Calculated properties

Within a mean-field microkinetic model on optB88-vdW//rev-vdW-DF2 (worse than guessing on published processes), thermal ALD of Ni2Al3 on Al-terminated Ni2Al3(10-11) from Ni(PF3)4, then AlH3(N(CH3)3) (doses: 10 Pa for 2 s then 100 Pa for 10 s, with 5 s purges) (remark: this model missed its lab check; the cycles deposit an excess of the co-reactant's metal, with solid AlN favoured; the co-reactant alone keeps depositing its own metal) is found to have a net growth per cycle (GPC) of Al at 300 °C of 9.4e+06 atoms/nm², a net growth per cycle (GPC) of Ni at 300 °C of 0.00 atoms/nm², a net growth per cycle (GPC) of Al at 400 °C of 1.1e+07 atoms/nm² and a net growth per cycle (GPC) of Ni at 400 °C of 0.00 atoms/nm².
thermal ALD of CuAl2 on Al/Cu-terminated θ-CuAl2(101) from Cu(hfac)(cod), then Al(CH3)3, then H2 (doses: 10 Pa for 2 s then 100 Pa for 10 s then 100 Pa for 10 s, with 5 s purges, cod: 1,5-cyclooctadiene, hfac: hexafluoroacetylacetonate) was studied in a mean-field microkinetic model on r2SCAN+rVV10//rev-vdW-DF2 (worse than guessing on published processes) (remark: this model missed its lab check; the precursor already loosens a ligand as it lands; the model has no sink for the precursor's carbon, so any that stays limits growth; saturation is unsure, as dense layers rebuild the surface; no growth of CuAl2, with solid AlF3 favoured; that may be false, as this functional puts deposition too far uphill), where its net growth per cycle (GPC) of Al at 100 °C equals 0.00 atoms/nm² and its net growth per cycle (GPC) of Cu at 100 °C equals 0.00 atoms/nm².